Computed values

At the r2SCAN with HSE06 band edges level, Li on Mg's site in karrooite (MgTi2O5) (space group Cmcm) (remark: further charges may be stable) shows a (0/-1) charge transition level above the VBM of 0.96 eV and a (0/-1) charge transition level below the CBM of 3.52 eV. At the r²SCAN level, a (100) slab of tetragonal Hf2Ga (space group I4/mcm, No. 140) (outermost layer half a layer of Ga, subsurface Hf) shows a surface energy γ of 2.30 J/m^2. At the r²SCAN level, the (100) surface of CrNb2Se4 (space group C2/m) (ending in half a plane of Cr over Se) shows an isotropic surface stress f (tensile positive) of 0.1 N/m. According to HSE06, a (10-10) slab of trigonal Tl3V5O14 (space group P31m, No. 157) (outermost layer O, subsurface Tl, from the bulk band edges) has an electron affinity χ of 4.87 eV. At the HSE06 level, H in an interstitial position (H(i)) in monoclinic InAl3N4 (space group Cm, No. 8) shows a (+1/-1) charge transition level above the VBM of 2.64 eV and a (+1/-1) charge transition level below the CBM of 0.86 eV. At the HSE06 level, a (10-10) slab of trigonal Ba3Zr2TiO9 (space group P-3m1, No. 164) (outermost layer half a layer of O, subsurface BaTiO, from the bulk band edges) shows an electron affinity χ of 2.73 eV. According to r²SCAN, the (100) surface of Ni2CuAl3 (space group P4/mmm) (ending in 3 Al over Ni2Cu) has a WF of 4.07 eV. According to r²SCAN, a (100) slab of LiGaSi2O6 clinopyroxene (space group C2/c, No. 15) (outermost layer O, subsurface LiGa, from the bulk band edges) has an electron affinity χ of 3.02 eV. According to HSE06, a defect pair of Mg incorporated on the In sublattice and C incorporated on the P sublattice (Mg(In)–C(P)) in zincblende indium(III) phosphide (space group F-43m, No. 216) has a (-1/-2) charge transition level above the VBM of 0.45 eV and a (-1/-2) charge transition level below the CBM of 0.91 eV. According to r²SCAN, a (103) slab of tetragonal NpRh2Ge2 (space group I4/mmm, No. 139) (outermost layer Rh, subsurface Ge) has a shift of the outer Rh atoms toward the vacuum, relative to the slab midplane of -0.45 Å. At the r2SCAN with HSE06 band edges level, F on S's site in Rb2Ag4S3 (space group C2/m) (site 4i at 0.36 0 0.46, in the growth that favours it most) (remark: further charges may be stable) shows a formation energy (E_F = E_g/2) of 1.11 eV. According to DD-RSH-CAM, Sb on Ga's site in Ga4SbAs3 (space group P-43m) (remark: further charges may be stable) has a zero-phonon line energy E_ZPL for capture of a hole by the defect with charge +1 of 0.58 eV, a lattice relaxation energy for hole capture by the +1 charge state of 0.28 eV, a mean phonon energy E_ph for capture of a hole by the +1 charge state of 20 meV, a lower bound to the Huang-Rhys S factor for hole capture at a centre in charge state +1 of 14.0, a classical barrier height E_b for nonradiative h⁺ capture at q = +1 of 0.08 eV and an emission peak energy for radiative hole capture in charge state +1 of 0.29 eV. According to r2SCAN+U, a (010) slab of orthorhombic nickel chromate (space group Cmcm, No. 63) (outermost layer 2 O, subsurface Cr, from the bulk band edges) has an E_vac − E_VBM of 8.83 eV. At the r²SCAN level, the (010) surface of CaRhSn2 (space group Cmcm) (ending in Ca over 2 Sn) shows a WF of 2.99 eV. According to r²SCAN, a (111) slab of cubic CeSn3 (space group Pm-3m, No. 221) (outermost layer CeSn3, subsurface CeSn3) has a WF of 3.68 eV. According to r2SCAN with HSE06 band edges, a cerium substitutional on silver in ordered AgAlSe$_{1.5}$S$_{0.5}$ (space group C2) has a zero-phonon line energy E_ZPL for capture of a hole by the defect with charge +1 of 1.72 eV, a lattice relaxation energy for hole capture by the +1 charge state of 0.20 eV, a mean phonon energy E_ph for capture of a hole by the +1 charge state of 35 meV, a lower bound to the Huang-Rhys S factor for hole capture at a centre in charge state +1 of 5.8, a classical barrier height E_b for nonradiative h⁺ capture at q = +1 of 2.90 eV and an emission peak energy for radiative hole capture in charge state +1 of 1.52 eV.